DFT results

crystal, theory, remark, adsorption free energy in the harmonic approximation at 200 °C and 10 Pa [eV], adsorption free energy in the harmonic approximation at 300 °C and 10 Pa [eV], adsorption free energy in the harmonic approximation at 400 °C and 10 Pa [eV]
CoF₂/CoSi(100) with mixed Co/Si termination, rev-vdW-DF2, "this method missed its lab check on binding energies; some starts fell apart, so it may be short-lived", -1.78, -1.51, -1.25